Formula; System; Functional; Remark; Areal density of contacts from the film's Ga to the electrode's Si [per nm²]; Shortest length of contacts from the film's Ga to the electrode's Si [Å]; Mean length of contacts from the film's Ga to the electrode's Si [Å]; Areal density of contacts from the film's Ga to the electrode's Co [per nm²]; Shortest length of contacts from the film's Ga to the electrode's Co [Å]; Mean length of contacts from the film's Ga to the electrode's Co [Å]
(0001)-oriented wurtzite GaN between short-circuited silicon-terminated CoSi2(111) electrodes; 8 cation planes thick, fluorite-type CoSi2 strained to fit the film, abrupt single-domain model, at the interface that the polarization points toward; r2SCAN+rVV10; "not checked against measurements; an electrode reconstructed"; 8.6; 2.45; 2.48; 2.9; 2.56; 2.56